Computed values

bare Ru(0001) versus amorphous TiO2 with 4.1 OH per nm², initial uptake of (ethylcyclopentadienyl)(pyrrolyl)ruthenium with no inhibitor, precursor at 10 Pa by transition-state theory on optB88-vdW//r2SCAN+rVV10 (no better than guessing on published processes) (remark: r2SCAN+rVV10 missed its lab check on sticking probabilities; first steps on ideal surfaces, not a film's selectivity; one patch of a glass that a learned potential made; this approach missed its lab check on selectivity; uptake on Ru(0001) may be too high) → log10 of the uptake rate ratio of Ru(0001) to TiO$_2$ at 150 °C 0.0, log10 of the uptake rate ratio of Ru(0001) to TiO$_2$ at 250 °C 0.0, log10 of the uptake rate ratio of Ru(0001) to TiO$_2$ at 350 °C 0.0